At the r2SCAN level, Cu4Ga4Ti3 (space group Immm, no. 71) shows a calculated density of 7.06 g cm⁻³, an E_compound − E_competing phases of 65 meV atom⁻¹, a cohesive energy per atom of 4.01 eV/atom and a density of states at the Fermi energy of 0.35 per eV per atom.

At the r2SCAN level, BeCd3Se4 (space group P-43m, no. 215) shows a calculated density of 5.40 g cm⁻³, an E_compound − E_competing phases of 41 meV atom⁻¹ and a cohesive energy per atom of 2.91 eV/atom.

According to r²SCAN+rVV10, AsNaSr (space group P-62m, no. 189) has a calculated density of 3.85 g cm⁻³, an E_compound − E_competing phases of -78 meV atom⁻¹ and a cohesive energy per atom of 3.12 eV/atom.

At the rev-vdW-DF2 level, 3R-NbSe2 (space group R3m, no. 160) shows a calculated density of 6.36 g cm⁻³, an E_compound − E_competing phases of 5 meV atom⁻¹ and a density of states at the Fermi energy of 0.96 per eV per atom. When NbSe2 (2H, P63/mmc) is measured, the density is 6.3 g/cm³.

At the r2SCAN level, Mn2Pt5Zn (space group Pbam) shows a calculated density of 16.21 g cm⁻³, an E_compound − E_competing phases of 4 meV atom⁻¹, a cohesive energy per atom of 5.14 eV/atom and a density of states at the Fermi energy of 0.39 per eV per atom.

According to r2SCAN, Ge5Li2O13Sr2 (space group P-1, no. 2) has a calculated density of 4.07 g cm⁻³, an E_compound − E_competing phases of 38 meV atom⁻¹ and a cohesive energy per atom of 5.06 eV/atom.

According to r2SCAN, Ge5Te6 (space group C2/m, no. 12) has a calculated density of 5.50 g cm⁻³, an E_compound − E_competing phases of 59 meV atom⁻¹ and a cohesive energy per atom of 3.00 eV/atom.

At the r2SCAN level, PtGaSn (space group F-43m) shows a calculated density of 10.62 g cm⁻³, an E_compound − E_competing phases of -6 meV atom⁻¹, a cohesive energy per atom of 4.47 eV/atom and a density of states at the Fermi energy of 0.30 per eV per atom.

At the r2SCAN level, Ge2OZr6 (space group P4/mnc, no. 128) shows a calculated density of 7.02 g cm⁻³, an E_compound − E_competing phases of 254 meV atom⁻¹, a cohesive energy per atom of 5.92 eV/atom and a density of states at the Fermi energy of 0.45 per eV per atom.

At the r2SCAN level, OSnTi3 (space group Cmcm, no. 63) shows a calculated density of 6.24 g cm⁻³, an E_compound − E_competing phases of 59 meV atom⁻¹, a cohesive energy per atom of 5.34 eV/atom and a density of states at the Fermi energy of 0.69 per eV per atom.

At the r2SCAN level, MoZn7 (space group Fm-3m, no. 225) shows a calculated density of 8.04 g cm⁻³, a cohesive energy per atom of 2.01 eV/atom and a density of states at the Fermi energy of 0.274 per eV per atom.

At the r2SCAN level, PdYZn (space group Pnma, no. 62) shows a calculated density of 7.44 g cm⁻³, an E_compound − E_competing phases of -40 meV atom⁻¹, a cohesive energy per atom of 4.00 eV/atom and a density of states at the Fermi energy of 0.47 per eV per atom.

According to r2SCAN, Au2Sc (space group I4/mmm, no. 139) has a calculated density of 13.28 g cm⁻³, an E_compound − E_competing phases of -94 meV atom⁻¹, a cohesive energy per atom of 4.47 eV/atom and a density of states at the Fermi energy of 0.34 per eV per atom.

At the r²SCAN+rVV10 level, K2MnS2 (space group Ibam, no. 72) shows a calculated density of 2.51 g cm⁻³, an E_compound − E_competing phases of -39 meV atom⁻¹ and a cohesive energy per atom of 3.64 eV/atom.

At the r2SCAN level, γ-Ca2GeO4 shows a calculated density of 3.56 g cm⁻³, an E_compound − E_competing phases of -34 meV atom⁻¹ and a cohesive energy per atom of 5.58 eV/atom. Experimentally, it has a density of 3.53 g/cm³ (γ, olivine type).

At the r2SCAN level, AuNTi3 (space group Pm-3m, no. 221) shows a calculated density of 8.44 g cm⁻³, an E_compound − E_competing phases of -71 meV atom⁻¹, a cohesive energy per atom of 5.59 eV/atom and a density of states at the Fermi energy of 0.84 per eV per atom.

According to r2SCAN, Ba5O2Sb2 (space group P4/mmm, no. 123) has a calculated density of 5.26 g cm⁻³, an E_compound − E_competing phases of 34 meV atom⁻¹ and a cohesive energy per atom of 4.29 eV/atom.

According to r2SCAN, BiFMnSr (space group P4/nmm, no. 129) has a calculated density of 6.67 g cm⁻³, an E_compound − E_competing phases of -31 meV atom⁻¹ and a cohesive energy per atom of 3.97 eV/atom.

At the r2SCAN level, LiGaS2 (space group Pna21) shows a calculated density of 2.91 g cm⁻³, an E_compound − E_competing phases of -103 meV atom⁻¹ and a cohesive energy per atom of 3.76 eV/atom. Measurements on LiGaS2 (Pna21) find a density of 2.94 g/cm³ (calculated X-ray density).

According to r2SCAN, Pt3V (space group Pm-3m, no. 221) has a calculated density of 17.82 g cm⁻³, an E_compound − E_competing phases of -22 meV atom⁻¹, a cohesive energy per atom of 5.93 eV/atom and a density of states at the Fermi energy of 0.92 per eV per atom.

According to r2SCAN, BIr3Sc (space group Pm-3m, no. 221) has a calculated density of 15.05 g cm⁻³, a cohesive energy per atom of 7.02 eV/atom and a density of states at the Fermi energy of 0.42 per eV per atom.

At the r2SCAN level, CaLa2S4 (space group I-42d, no. 122) shows a calculated density of 4.49 g cm⁻³ and a cohesive energy per atom of 5.60 eV/atom. As measured, CaLa2S4 (I-43d) has a density of 4.524 g/cm³.

At the r2SCAN level, Sr2Pt4ZnSi3 (space group P-4m2) shows a calculated density of 9.88 g cm⁻³, an E_compound − E_competing phases of 11 meV atom⁻¹, a cohesive energy per atom of 5.11 eV/atom and a density of states at the Fermi energy of 0.50 per eV per atom.

At the r²SCAN+rVV10 level, InNi6Ta (space group P4/mmm, no. 123) shows a calculated density of 11.09 g cm⁻³, an E_compound − E_competing phases of -16 meV atom⁻¹, a cohesive energy per atom of 5.27 eV/atom and a density of states at the Fermi energy of 0.12 per eV per atom.